formula & space group & case & method & remark & result \\
\hline
2H-MoSe2 & - & Ru in an interstitial position (Ru_i) & r²SCAN+rVV10 & - & Q_Bader(Ru), q = +2 0.52 e; Q_Bader(Ru), q = -1 0.12 e; Q_Bader(Ru), q = -2 0.04 e \\
zinc-blende AlSb & - & Ru on the Al site (RuAl) & r²SCAN+rVV10 & - & Q_Bader(Ru), q = +1 -0.20 e; Q_Bader(Ru), q = 0 -0.21 e \\
wurtzite BeO & P63mc & interstitial Ru & r²SCAN & - & Q_Bader(Ru), q = -1 -0.85 e; Q_Bader(Ru), q = -2 -1.53 e; Q_Bader(Ru), q = -4 -3.01 e \\
polar orthorhombic HfO2 & #29 & Ru on the Hf site (RuHf) & r²SCAN & - & Q_Bader(Ru), q = -2 1.15 e; Q_Bader(Ru), q = -4 0.38 e \\
Ru(0001) slab with an adatom & - & added Ru atom (originally bonded to 3 Ru) carrying 1 hfac, 1.57 nm² slab cell & r²SCAN+rVV10 & its electronic state is in doubt & Bader atomic charge of Ru 0.35 e; total ligand charge by Bader partitioning -1.49 e; outward movement of the Ru atom -0.02 Å; shortest bond length between the Ru atom and the surface 2.25 Å; number of surface bonds retained by the Ru atom 3 \\
cubic SrTiO3 & Pm-3m & interstitial Ru & r²SCAN & - & Q_Bader(Ru), q = +4 1.58 e; Q_Bader(Ru), q = +3 1.33 e; Q_Bader(Ru), q = +1 0.68 e; Q_Bader(Ru), q = 0 0.37 e \\
ferroelectric LiNbO3 & #161 & Ru on the Li site (RuLi) & r²SCAN & - & Q_Bader(Ru), q = +1 1.27 e; Q_Bader(Ru), q = -1 0.74 e \\
3R-MoS2 & - & Ru on the Mo site (RuMo) & r²SCAN+rVV10 & - & Q_Bader(Ru), q = +2 0.63 e; Q_Bader(Ru), q = +1 0.65 e \\
wurtzite AlN & - & Ru on the Al site (RuAl) & r²SCAN & this charge state isn't settled & Q_Bader(Ru), q = -1 0.73 e \\
zinc-blende InP & F-43m & Ru on In's site & r²SCAN+rVV10 & - & Q_Bader(Ru), q = +1 0.26 e; Q_Bader(Ru), q = 0 0.22 e \\
C-type Y2O3 & - & Ru in an interstitial position (Ru_i) & r²SCAN & - & Q_Bader(Ru), q = -2 -0.79 e \\
h-BN & P63/mmc & Ru on B's site & r²SCAN+rVV10 & - & Q_Bader(Ru), q = +2 1.46 e; Q_Bader(Ru), q = +1 1.30 e; Q_Bader(Ru), q = 0 1.12 e; Q_Bader(Ru), q = -1 0.87 e; Q_Bader(Ru), q = -2 0.65 e \\
zinc-blende AlP & - & Ru on the Al site (RuAl) & r²SCAN & - & Q_Bader(Ru), q = +1 0.26 e; Q_Bader(Ru), q = 0 0.23 e \\
Ge-I & - & Ru in an interstitial position (Ru_i) & r²SCAN & - & Q_Bader(Ru), q = -1 -0.37 e \\
YAl3N4 & Cm & Ru on Y's site, an ordered alloy & r²SCAN & - & Q_Bader(Ru), q = +2 1.36 e; Q_Bader(Ru), q = +1 1.14 e; Q_Bader(Ru), q = 0 0.93 e \\
orthorhombic GeSe & - & Ru on the Ge site (RuGe) & r²SCAN+rVV10 & - & Q_Bader(Ru), q = 0 0.28 e; Q_Bader(Ru), q = -1 0.16 e \\
C & #227 & Ru in an interstitial position (Ru_i) & r²SCAN & this charge state isn't settled & Q_Bader(Ru), q = 0 0.76 e \\